{"compound": "Ta-Ag compound TaAg", "space_group": "Pm-3m, cubic", "method": "WC", "alloy formation energy referenced to the Im-3m phases of tantalum and silver [meV/atom]": 580.6}